DFT results

O4TiV (P-421m), (100) surface, film 9.1 angstroms in thickness / vdW-DF-cx (remark: doubtful) / DOS within ~0.2 eV of EF 0.219 states/eV per atom / spin polarisation in the vicinity of the Fermi level 98.13 %